When an O atom (of a hydroxyl; neighbours Ga at 1.81 Å (which has 4 O), Zn at 1.96 Å (4 O); H at 1.034 Å; 1.03 Å from the defect) at interstitial H (charge +1; as a hydroxyl; nearest metals Ga at 2.2 Å, Zn at 2.3 Å, Zn at 2.4 Å, In at 3.1 Å and Ga at 3.1 Å) in amorphous InGaZnO4 of low density (4.75 g/cm³) is calculated with r²SCAN (remark: such values missed their lab check; a learned potential made the glass; includes a lasting rearrangement of the glass), the quadrupole coupling C_Q of ¹⁷O is 5.07 MHz and the field-gradient asymmetry η is 0.24.
We ran LAK on r2SCAN geometries on an O atom (bonded to 3 In at 2.07 to 2.20 Å) in amorphous multicomponent oxide with In, Ga and Zn cations in a mole ratio of 2:1:1 (defect-free, quenched sample 5) (remark: such values missed their lab check; a learned potential made the glass) and found that its quadrupole coupling C_Q of ¹⁷O is 3.69 MHz.